Calculated properties

Compound	Symmetry	Case	experimental value	Functional	Remark	Result
LiCu3AlSbO6	P6322	-	-	r²SCAN	-	energy of formation -1.66 eV per atom
RhTe	P-3m1	-	-	GGA-PBEsol	-	bulk modulus 48 GPa
LaRu2B2	Fddd	(101) surface	-	r²SCAN+rVV10	-	work function 3.63 eV
monoclinic SrBON	P21/c, #14	-	-	r²SCAN	-	bulk modulus 85 GPa
monoclinic Ba3Si2O7	C2/c, #15	-	-	r²SCAN	-	energy of formation -3.18 eV per atom
AgNbO4	P-1	-	-	r²SCAN	-	shear modulus 47 GPa; Young's modulus 123 GPa
orthorhombic TiPd	Pnma, #62	-	-	r²SCAN	-	energy of formation -0.52 eV per atom
orthorhombic Li2MgSnSe4	P212121, #19	-	-	r²SCAN+rVV10	-	shear modulus 11 GPa; Young's modulus 30 GPa
orthorhombic Gd3NbO7	Cmcm, #63	-	-	r²SCAN+rVV10	-	volume 13.5 Å³ per atom
orthorhombic Cs2K2MgIn2As4	Pban, #50	-	-	r²SCAN+rVV10	-	calculated band gap 1.32 eV
FeNiAs4	P2/m	-	-	r²SCAN	-	bulk modulus 127 GPa
monoclinic strontium dioxide	C2/c, #15	-	SrO2 (tetragonal, I4/mmm): density 4.78 g/cm³ (298 K)	r²SCAN	-	density 4.42 g/cm³; energy above competing phases 6 meV/atom; cohesive energy 4.58 eV/atom
cubic Hf3Re2N	P4132, #213	-	-	r²SCAN	-	net moment 0.00 μB per atom
RuPdSi2	P21	-	-	r²SCAN	-	bulk modulus 218 GPa
monoclinic dicalcium diarsenate	P21/m, #11	-	-	r²SCAN	-	volume 14.6 Å³ per atom
Ti2TaNbC4	I-4m2	-	-	GGA-PBEsol	-	bulk modulus 302 GPa
rhombohedral Y2Bi12GeRuO24	R-3, #148	-	-	r²SCAN	-	volume 16.4 Å³ per atom
monoclinic NbV2O6	Pc, #7	-	-	r²SCAN+U	-	bulk modulus 196 GPa
OI-titanium(IV) oxide (210)	-	-	TiO2 (brookite, Pbca): mean surface energy 1 J/m² (calorimetry)	r²SCAN	-	surface energy 1.15 J/m²
orthorhombic Zn2Al2Se5	Cmc21, #36	As replacing Se	-	the study of a defect (r²SCAN, along one configuration coordinate)	-	defect's Huang-Rhys factor 10.0; room-temperature width of the acceptor's emission band 0.36 eV
Rb4InHf2ZrSbO12	P3m1	-	-	r²SCAN	-	volume 14.3 Å³ per atom
HfNi4Ag	F-43m	-	-	r²SCAN	-	bulk modulus 196 GPa
trigonal B6AsN4	P-3, #147	-	-	r²SCAN	-	energy of formation -0.92 eV per atom
rhombohedral La4MgRu9Rh6As48	R-3, #148	-	-	r²SCAN	-	energy of formation -0.57 eV per atom
RbMgPO4	Pnma	no spin	-	r²SCAN	-	energy of formation -2.71 eV per atom
monoclinic Sc7W3O20	P2/c, #13	-	-	r²SCAN+U	the magnetic order is undecided	net moment 0.03 μB per atom
trigonal BaLa11	P-3m1, #164	-	-	r²SCAN+rVV10	the magnetic order is undecided	largest atomic moment 0.09 μB; magnetisation 0.00 T; size of the spin polarisation at Fermi level 3 %
Zr2Mo3C5	P-6m2	(10-11) surface	-	DFT-LDA	-	surface energy 3.16 J/m²
monoclinic LuAg4Sc3S8	Pm, #6	-	-	r²SCAN	-	volume 20.4 Å³ per atom
trigonal Ac2MgSiN4	P3121, #152	-	-	r²SCAN	-	net moment 0.00 μB per atom
HfGeSi	Cmcm	(010) surface, slab: large	-	the study of adsorption in HSE06 (starting from r²SCAN's structures)	-	adsorption energy of H by HSE06 -0.12 eV; adsorption energy of OH by HSE06 -0.07 eV; adsorption energy of H less that of OH by HSE06 -0.06 eV
TaV26N27	P-6m2	-	-	r²SCAN	-	net moment 0.00 μB per atom